{"compound": "amorphous InGaZnO4 (cooled at 3 K/ps)", "system": "O atom (bonded to 1 In and 2 Ga; 2.97 Å from the defect) at an O vacancy holding two H (charge +2; as one H on metal and a hydroxyl; the missing O was bonded to 2 In, 1 Ga and 1 Zn; nearest metals Ga at 1.9 Å, Zn at 2.1 Å, In at 2.3 Å, In at 2.5 Å and Zn at 3.3 Å)", "method": "LAK on r2SCAN geometries", "remark": "such values missed their lab check; a learned potential made the glass", "¹⁷O quadrupolar coupling constant C_Q [MHz]": 4.42}